DFT results

When IrTi3O (Cmcm) is calculated with r2SCAN, the magnetic moment is 0.00 μ_B/atom.
When SnNiSb2 (P-1) is calculated with r2SCAN, the magnetic moment is 0.00 μ_B/atom.
When Zn2SrN2 (P-3m1) is calculated with r2SCAN, the magnetic moment is 0.00 μ_B/atom.
When AlEu (Pmmn) is calculated with r2SCAN, the magnetic moment is 3.65 μ_B/atom.
We ran r2SCAN on CrB-type HfAl (Cmcm) and found that its magnetic moment is 0.00 μ_B/atom.
We ran r2SCAN on ZnCa2O3 (Cmc21) and found that its magnetic moment is 0.00 μ_B/atom.
We ran PBE0 on Sr5B3O9Cl (C2221) and found that its magnetic moment is 0.00 μ_B/atom.
When Y3Zn2Ga9 (Immm) is calculated with r2SCAN, the magnetic moment is 0.00 μ_B/atom.
We ran HSE06 on zircon-type CrPrO4 (remark: 4f moments left out) and found that its magnetic moment is 0.00 μ_B/atom.
When Rh2Ti2La (I4/mmm) is calculated with r2SCAN, the magnetic moment is 0.00 μ_B/atom.
When Ge5Te6 (R-3m) is calculated with rev-vdW-DF2, the magnetic moment is 0.00 μ_B/atom.
When PdMg2Sr (Cmcm) is calculated with r2SCAN, the magnetic moment is 0.00 μ_B/atom.
We ran r2SCAN+rVV10 on InBiS3 (P21/m) and found that its magnetic moment is 0.00 μ_B/atom.
We ran r2SCAN on LuGe (Cmcm) and found that its magnetic moment is 0.00 μ_B/atom.
We ran r2SCAN on TlLi5Cl8 (Cmmm) and found that its magnetic moment is 0.00 μ_B/atom.
We ran r2SCAN on LiK2BO3 (C2) and found that its magnetic moment is 0.00 μ_B/atom.
We ran r2SCAN on Mo6ZnSi (Pm-3) and found that its magnetic moment is 0.00 μ_B/atom.
We ran r2SCAN on coesite (SiO2) (C2/c) and found that its magnetic moment is 0.00 μ_B/atom.
When Ni3ScGe2 (P63/mmc) is calculated with r2SCAN, the magnetic moment is 0.00 μ_B/atom.
We ran r2SCAN+U on Ga2CoO4 (P4122) and found that its magnetic moment is 0.00 μ_B/atom.
When SbI (C2/m) is calculated with r2SCAN+rVV10, the magnetic moment is 0.00 μ_B/atom.
We ran r2SCAN on double perovskite TaGdCa2O6 (remark: the magnetic order is undecided) and found that its magnetic moment is 0.70 μ_B/atom.
We ran r2SCAN on Ni5Hf (F-43m) and found that its magnetic moment is 0.25 μ_B/atom.
We ran r2SCAN on quaternary Heusler VFeCoAl (F-43m) and found that its magnetic moment is 0.00 μ_B/atom.